First-principles data

the second intermediate in the aqueous cleavage of the Si-Si bond of Si(OSiH3)3-SiH3 (a cluster model of silicon under its native oxide) by water (3 further explicit waters, in pure water, associative path; at this point: adduct) was studied in B3LYP-D4/C-PCM, where its silicon–silicon separation along the bond to the leaving group equals 2.396 Å.

an intermediate of the gas-phase oxidative addition Cu(hfac) + Si2H6 → Cu(SiH3)2(hfac) (singlet, with both the old and the new bonds; hfac: hexafluoroacetylacetonate) was studied in ωB97X-D3(BJ), where its Si–Si distance (breaking bond) equals 2.34 Å, its Mayer bond order of the breaking Si–Si bond equals 0.85, its Cu–Si distance for the shorter bond formed in the reaction equals 2.43 Å, its Mayer bond order of the shorter Cu-Si bond formed in the reaction equals 0.38, its bond distance d_Cu–Si of the longer bond created by the reaction equals 2.44 Å and its bond order from Mayer analysis of the longer Cu–Si bond formed on going from reactants to products equals 0.38.

the intermediate in the aqueous oxidation of the Si-Si bond of SiH(SiH3)(OH)-SiH3 (a cluster model of silicon) by HO2⁻ (3 further explicit waters, etchant at 1 mol/L, multistep oxidation; at this point: adduct) was studied in B3LYP-D4/C-PCM, where its silicon–silicon separation along the bond to the leaving group equals 2.369 Å.

gaseous Si(SiH3)2 (name: bis(silyl)silicon) was studied in ωB97X-D3(BJ), where its Si-Si distance (center to ligand) equals 2.347 Å and its Si-Si-Si angle (at the central atom) equals 87 degrees.

Within B3LYP-D4/C-PCM, the first transition state in the aqueous cleavage of the Si-Si bond of SiH2(OH)-SiF3 (a cluster model of silicon) by HF2⁻ (3 further explicit waters, etchant at 1 mol/L, associative path; at this point: Si-F forms) is found to have a silicon–silicon separation along the bond to the leaving group of 2.365 Å, an unsigned wavenumber of the imaginary mode of 54 cm⁻¹, a Si···F distance for the bond being formed of 2.470 Å and an entering group–reaction centre–leaving group angle of 176 degrees.

the first intermediate in the aqueous cleavage of the Si-Si bond of Si(SiH3)(CH3)(OH)-SiH3 (a cluster model of silicon with carbon) by HF2⁻ (3 further explicit waters, etchant at 1 mol/L, associative path; at this point: adduct) was studied in B3LYP-D4/C-PCM, where its silicon–silicon separation along the bond to the leaving group equals 2.354 Å, its Si–F bond distance (new bond) equals 1.812 Å and its entering group–reaction centre–leaving group bond angle equals 86 degrees.